When Li diffusion along the Σ11 (113)[1-10] symmetric tilt grain boundary in fcc Rh is calculated with PBEsol (remark: the same calculation in r2SCAN missed its lab check), the E(substitutional Li) − E(most stable Li state there) is 0.00 eV, the ΔE(Li_Rh–V_Rh) vs. the lowest-energy Li configuration there is 1.51 eV and the ΔE of the Li interstitial or interstitialcy vs. the most stable Li configuration there is 1.46 eV.